Simulation summary

Task: estimate the rVV10 result for WMo3O12 (space group Pm) (biaxially strained by +1.5% in the (001) plane).
Answer: harmonic average of the effective mass of holes over crystal directions 1.881 m0, strain energy 4.077 meV per atom and average in-plane normal stress (+ tensile, − compressive) 3.255 GPa

Task: estimate the DFT (r2SCAN) result for TiSiC2 (space group P3m1).
Answer: density 3.646 g/cm3, nearest-neighbor distance averaged over all atoms 1.842 angstrom, cell parameter a 3.039 angstrom, cell length c 17.07 angstrom and mean distance between the Ti site and its first-shell neighbors 2.232 angstrom